We ran r²SCAN + transition-state theory on interstitial hydrogen in amorphous InGaZnO4 quenched at 270 K/ps (sample #3, 168 atoms) (remark: a learned potential made the glass; not checked against measurements) and found that its ratio of proton to deuteron diffusion coefficients at 100 °C is 1.6, its ratio of proton to deuteron diffusion coefficients at 200 °C is 1.5, its ratio of proton to deuteron diffusion coefficients at 300 °C is 1.4 and its ratio of proton to deuteron diffusion coefficients at 400 °C is 1.4.